First-principles data

amorphous indium gallium zinc oxide with an atomic ratio of In:Ga:Zn = 1:3:2, Ga atom (with a share of the trapped electrons; neighbours O at 1.92, 1.93 and 2.01 Å; nearest metal Zn at 2.44 Å; 1.61 Å from the defect) at an O vacancy (charge 0; the missing O was bonded to 1 Ga and 3 Zn; nearest metals Zn at 1.4 Å, Ga at 1.6 Å, Zn at 2.0 Å, Zn at 2.0 Å and Ga at 3.1 Å)
functional: HSE06 on r²SCAN geometries
remark: such values missed their lab check; a learned potential made the glass; the sign means little, as η is near 1
nuclear quadrupole coupling constant C_Q of ⁷¹Ga: -15.0 MHz
quadrupolar asymmetry parameter ηQ: 0.89

amorphous indium gallium oxide with an atomic In:Ga ratio of 1:2, Ga atom (bonded to 4 O; 3.51 Å from the defect) at interstitial H (charge +1; as a hydroxyl; nearest metals Ga at 2.4 Å, In at 2.5 Å, Ga at 2.6 Å, In at 2.7 Å and Ga at 2.8 Å)
functional: r²SCAN
remark: such values missed their lab check; a learned potential made the glass
nuclear quadrupole coupling constant C_Q of ⁷¹Ga: -20.7 MHz
quadrupolar asymmetry parameter ηQ: 0.79

amorphous In-Ga-Zn oxide (In:Ga:Zn = 2:2:1), Ga atom (bonded to 4 O; 3.71 Å from the defect) at interstitial H (charge -1; as H on metal; nearest metals In at 1.8 Å, Ga at 2.7 Å, In at 2.9 Å, Ga at 3.3 Å and Ga at 3.7 Å)
functional: r²SCAN
remark: such values missed their lab check; a learned potential made the glass; usually not the lowest form at this charge; includes a lasting rearrangement of the glass
nuclear quadrupole coupling constant C_Q of ⁷¹Ga: -17.6 MHz
quadrupolar asymmetry parameter ηQ: 0.52

low-density amorphous InGaZnO₄ (5.24 g/cm³), Ga atom (bonded to 4 O; 3.61 Å from the defect) at an O vacancy (charge 0; the missing O was bonded to 2 In and 1 Zn; nearest metals In at 1.8 Å, Zn at 2.1 Å, In at 2.5 Å, Ga at 3.1 Å and Ga at 3.6 Å)
functional: LAK on r²SCAN geometries
remark: such values missed their lab check; a learned potential made the glass
nuclear quadrupole coupling constant C_Q of ⁷¹Ga: 18.3 MHz

amorphous gallium zinc oxide with an atomic Ga:Zn ratio of 2:1, Ga atom (bonded to 4 O; 3.24 Å from the defect) at interstitial H (charge -1; as H on metal; nearest metals Ga at 1.7 Å, Ga at 1.8 Å, Ga at 3.2 Å, Ga at 3.3 Å and Ga at 3.6 Å)
functional: LAK on r²SCAN geometries
remark: such values missed their lab check; a learned potential made the glass; usually not the lowest form at this charge; includes a lasting rearrangement of the glass
nuclear quadrupole coupling constant C_Q of ⁷¹Ga: 15.0 MHz

amorphous indium gallium zinc oxide with an atomic ratio of In:Ga:Zn = 4:2:3, Ga atom (bonded to 5 O at 1.88 to 2.04 Å), quenched sample no. 4, free of defects
functional: r²SCAN
remark: such values missed their lab check; a learned potential made the glass
nuclear quadrupole coupling constant C_Q of ⁷¹Ga: 9.6 MHz
quadrupolar asymmetry parameter ηQ: 0.42

amorphous In-Ga oxide (In:Ga = 1:1), Ga atom (bonded to 4 O at 1.82 to 1.89 Å) (the lower in coupling of 2 such), defect-free, quenched sample 1
functional: r²SCAN
remark: such values missed their lab check; a learned potential made the glass
nuclear quadrupole coupling constant C_Q of ⁷¹Ga: -13.8 MHz
quadrupolar asymmetry parameter ηQ: 0.41

amorphous indium gallium zinc oxide with an atomic ratio of In:Ga:Zn = 2:1:1, Ga atom (bonded to 4 O; 3.51 Å from the defect) at interstitial H (charge +1; as a hydroxyl; nearest metals Zn at 2.5 Å, In at 2.7 Å, In at 2.8 Å, In at 3.2 Å and In at 3.2 Å)
functional: LAK on r²SCAN geometries
remark: such values missed their lab check; a learned potential made the glass
nuclear quadrupole coupling constant C_Q of ⁷¹Ga: 11.7 MHz

amorphous indium gallium zinc oxide with an atomic ratio of In:Ga:Zn = 1:1:4, Ga atom (with a share of the trapped electrons; neighbours O at 1.88, 1.96 and 2.00 Å; nearest metal In at 2.77 Å; 4.32 Å from the defect) at an O vacancy holding one H (charge -1; as H on metal; the missing O was bonded to 1 In and 2 Zn; nearest metals Zn at 1.9 Å, Zn at 1.9 Å, In at 2.5 Å, Zn at 3.0 Å and Ga at 3.1 Å)
functional: r²SCAN
remark: such values missed their lab check; a learned potential made the glass; metals trap two of the electrons, and in HSE06 such forms are almost never as stable as charge +1; includes a lasting rearrangement of the glass
nuclear quadrupole coupling constant C_Q of ⁷¹Ga: -18.3 MHz
quadrupolar asymmetry parameter ηQ: 0.65

amorphous Ga2O3, Ga atom (bonded to 4 O; 2.88 Å from the defect) at interstitial H (charge -1; as H on metal; nearest metals Ga at 1.6 Å, Ga at 2.4 Å, Ga at 2.6 Å, Ga at 2.9 Å and Ga at 2.9 Å)
functional: LAK on r²SCAN geometries
remark: such values missed their lab check; a learned potential made the glass; the structure isn't a minimum in HSE06; usually not the lowest form at this charge
nuclear quadrupole coupling constant C_Q of ⁷¹Ga: -21.5 MHz

amorphous gallium zinc oxide with an atomic Ga:Zn ratio of 1:5, Ga atom (bonded to 4 O at 1.79 to 1.94 Å) (the lower in coupling of 2 such), quenched sample no. 2, free of defects
functional: r²SCAN
remark: such values missed their lab check; a learned potential made the glass
nuclear quadrupole coupling constant C_Q of ⁷¹Ga: -22.6 MHz
quadrupolar asymmetry parameter ηQ: 0.63

amorphous indium gallium zinc oxide with an atomic ratio of In:Ga:Zn = 2:3:1, Ga atom (bonded to 4 O at 1.78 to 1.87 Å), quenched sample no. 1, free of defects
functional: r²SCAN with semicore states
remark: such values missed their lab check; a learned potential made the glass
nuclear quadrupole coupling constant C_Q of ⁷¹Ga: -20.0 MHz

amorphous Ga-Zn oxide (Ga:Zn = 5:1), Ga atom (bonded to 5 O; 3.88 Å from the defect) at an O vacancy holding two H (charge +2; as one H on metal and a hydroxyl; the missing O was bonded to 2 Ga and 2 Zn; nearest metals Ga at 1.8 Å, Zn at 2.2 Å, Ga at 2.3 Å, Zn at 2.5 Å and Ga at 3.2 Å)
functional: LAK on r²SCAN geometries
remark: such values missed their lab check; a learned potential made the glass
nuclear quadrupole coupling constant C_Q of ⁷¹Ga: 20.3 MHz

amorphous In-Ga-Zn oxide (In:Ga:Zn = 1:3:6), Ga atom (bonded to 4 O; 3.76 Å from the defect) at an O vacancy (charge +2; the missing O was bonded to 1 Ga and 3 Zn; nearest metals Zn at 2.1 Å, Zn at 2.4 Å, Ga at 2.5 Å, Ga at 2.9 Å and Zn at 3.2 Å)
functional: LAK on r²SCAN geometries
remark: such values missed their lab check; a learned potential made the glass; the structure isn't a minimum in HSE06; includes a lasting rearrangement of the glass; the sign means little, as η is near 1
nuclear quadrupole coupling constant C_Q of ⁷¹Ga: 19.7 MHz

amorphous indium gallium zinc oxide with an atomic ratio of In:Ga:Zn = 3:1:2, Ga atom (bonded to 4 O at 1.83 to 1.89 Å), quenched sample no. 6, free of defects
functional: r²SCAN with semicore states
remark: such values missed their lab check; a learned potential made the glass
nuclear quadrupole coupling constant C_Q of ⁷¹Ga: 19.6 MHz

amorphous indium gallium zinc oxide with an atomic ratio of In:Ga:Zn = 2:1:2, Ga atom (bonded to 4 O at 1.82 to 1.90 Å), quenched sample no. 1, free of defects
functional: HSE06 on r²SCAN geometries
remark: such values missed their lab check; a learned potential made the glass
nuclear quadrupole coupling constant C_Q of ⁷¹Ga: 18.4 MHz

amorphous In-Ga-Zn oxide (In:Ga:Zn = 4:1:1), Ga atom (bonded to 6 O; 2.44 Å from the defect) at interstitial H (charge +1; as a hydroxyl; nearest metals Ga at 2.4 Å, In at 2.6 Å, In at 2.6 Å, In at 2.9 Å and Ga at 3.2 Å)
functional: HSE06 on r²SCAN geometries
remark: such values missed their lab check; a learned potential made the glass
nuclear quadrupole coupling constant C_Q of ⁷¹Ga: 5.3 MHz

amorphous indium gallium zinc oxide with an atomic ratio of In:Ga:Zn = 1:2:1, Ga atom (bonded to 4 O; 3.49 Å from the defect) at an O vacancy (charge +2; the missing O was bonded to 1 In, 1 Ga and 1 Zn; nearest metals Zn at 2.1 Å, Ga at 2.7 Å, In at 2.9 Å, Zn at 3.4 Å and Ga at 3.5 Å)
functional: HSE06 on r²SCAN geometries
remark: such values missed their lab check; a learned potential made the glass; includes a lasting rearrangement of the glass
nuclear quadrupole coupling constant C_Q of ⁷¹Ga: 10.2 MHz

amorphous Ga-Zn oxide (Ga:Zn = 1:1), Ga atom (bonded to 4 O at 1.83 to 1.92 Å) (the higher in coupling of 2 such), defect-free, quenched sample 2
functional: HSE06 on r²SCAN geometries
remark: such values missed their lab check; a learned potential made the glass
nuclear quadrupole coupling constant C_Q of ⁷¹Ga: 19.2 MHz

amorphous indium gallium zinc oxide with an atomic ratio of In:Ga:Zn = 1:4:1, Ga atom (bonded to 4 O; 3.37 Å from the defect) at interstitial H (charge +1; as a hydroxyl; nearest metals Ga at 2.5 Å, In at 2.7 Å, Ga at 2.8 Å, In at 3.1 Å and Ga at 3.2 Å)
functional: LAK on r²SCAN geometries
remark: such values missed their lab check; a learned potential made the glass
nuclear quadrupole coupling constant C_Q of ⁷¹Ga: 11.9 MHz

amorphous indium gallium zinc oxide with an atomic ratio of In:Ga:Zn = 3:1:1, Ga atom (bonded to 4 O; 3.84 Å from the defect) at interstitial H (charge -1; as H on metal; nearest metals In at 1.8 Å, In at 2.2 Å, Ga at 2.6 Å, In at 2.8 Å and In at 3.4 Å)
functional: HSE06 on r²SCAN geometries
remark: such values missed their lab check; a learned potential made the glass; usually not the lowest form at this charge; includes a lasting rearrangement of the glass
nuclear quadrupole coupling constant C_Q of ⁷¹Ga: 20.0 MHz

amorphous indium gallium oxide with an atomic In:Ga ratio of 2:1, Ga atom (bonded to 4 O; to 5 O without the defect; 3.54 Å from the defect) at an O vacancy (charge +2; the missing O was bonded to 2 In and 1 Ga; nearest metals Ga at 1.8 Å, In at 2.5 Å, In at 2.6 Å, In at 2.9 Å and In at 3.4 Å)
functional: r²SCAN
remark: such values missed their lab check; a learned potential made the glass; includes a lasting rearrangement of the glass
nuclear quadrupole coupling constant C_Q of ⁷¹Ga: 18.4 MHz
quadrupolar asymmetry parameter ηQ: 0.63